aqueous-phase hydrolysis of the Si-O linkage by water in the Si(OSiH3)(OH)2-OSiH3 cluster representing SiO2, 2 further explicit waters, in pure water, associative path
functional: DLPNO-CCSD(T)/CBS//B3LYP-D4 plus ωB97M-V/SMD solvation
remark: this method missed its lab check; the change with temperature is unreliable
log10 k (Eyring, per bond, k in s⁻¹, 80 °C, pure water): -4.1
log10 k (Eyring, per bond, k in s⁻¹, 160 °C, pure water): -3.0

acid attack by aqueous H3O⁺ on Si(OH)3-OH that hydrolyzes its Si-O bond, 1 further explicit water, etchant at 1 mol/L, associative path
functional: PBE0-D3(BJ)/SMD//B3LYP-D4
remark: this method missed its lab check; the change with temperature is unreliable; with so few waters the barrier may be far off
common logarithm of the transition-state theory (TST) rate per bond per second in 1 molar etchant at 80 °C: 2.7
common logarithm of the transition-state theory (TST) rate per bond per second in 1 molar etchant at 160 °C: 3.2